DFT results

At the HSE06 level, a beryllium-on-carbon substitution (BeC) in C2 N4 Si1 in Pn-3m (1 in every 16 substituted) shows a lattice constant a of 6.673 Å, a mean distance from the doped site to its 2 nearest neighbours of 1.480 Å and a change in volume per atom of 1.654 %.